crystal; space group; functional; highest phonon frequency [cm-1]; highest longitudinal phonon frequency at gamma [cm-1]; mean phonon frequency [cm-1]; Debye temperature of the mean phonon frequency [K]; widest phonon gap [cm-1]; zero point energy [meV/atom]
Na3BO3; P21/c; r²SCAN; 1313; 1313; 406; 779; 288; 75.5